At the PBEsol+D3(BJ) level, Cs2TeCl4Br2 in #139 shows a calculated widest gap near the Fermi level of 2.228 eV and a calculated gap between filled and empty levels of 2.228 eV. At the rVV10 level, Mg2Ge2PAs3 in #5 shows a calculated widest gap near the Fermi level of 0.878 eV and a calculated gap between filled and empty levels of 0.878 eV.